bare (110) face of tungsten, H2O adsorbed on a full inhibitor layer of methoxytrimethylsilane (bound by SiMe3(OMe) → SiC4H11O* + ½ H2; 2.7 per nm²), 1.48 nm² supercell, gas pressure 10 Pa; transition-state theory on optB88-vdW//r2SCAN+rVV10 (remark: r2SCAN+rVV10 missed its lab check on layers' densities and losses; some of the layer's molecules broke further as it was packed); log10 of the equilibrium fractional coverage by the intact molecule, ignoring reactions (250 °C) -8.9
OH-terminated amorphous SiO<sub>2</sub> (4.1 OH nm⁻²), tricarbonyl(cycloheptatriene)molybdenum adsorbed, 1.45 nm² supercell, gas pressure 10 Pa; transition-state theory on optB88-vdW//r2SCAN+rVV10 (remark: not checked against measurements; one patch of a glass that a learned potential made; the slab has a lower form); log10 of the equilibrium fractional coverage by the intact molecule, ignoring reactions (250 °C) -2.7
NH<sub>2</sub>/NH-terminated amorphous Si<sub>3</sub>N<sub>4</sub> (4.3 NH<sub>2</sub>/nm², 4.3 NH/nm²), RuO4 adsorbed on a full inhibitor layer of benzenethiol (bound by PhSH + NH2* → C6H5S* + NH3; 3.4 per nm²), less one molecule per cell,, 1.16 nm² supercell, gas pressure 10 Pa; transition-state theory on rev-vdW-DF2//r2SCAN+rVV10 (remark: not checked against measurements; one patch of a glass that a learned potential made; the slab has a lower form; with estimated vibrations); log10 of the equilibrium fractional coverage by the intact molecule, ignoring reactions (250 °C) -8.4